With DFT-LDA, we obtain for cubic perovskite BaSiO3 (remark: without LO-TO splitting) a top zone-centre optical mode of 528 1/cm. With GW (G₀W₀@r²SCAN), we obtain for ordered Mg0.25Cd0.25Hg0.25Zn0.25Te (Pm, no. 6) a calculated energy band gap of 1.70 eV. With DFT (r2SCAN), we obtain for Ba2LaRuO6 (R-3) (-2% uniaxial strain along [11-20]) (remark: not the ground state) a lowest q = 0 optical phonon frequency ν_opt (minus sign if imaginary) of 54.65 1/cm. With hybrid DFT (HSE06), we obtain for AlB2N2P (I-4m2, no. 119) (+3% uniaxial deformation along [001], cell otherwise fixed) a calculated min. direct gap of 2.295 eV.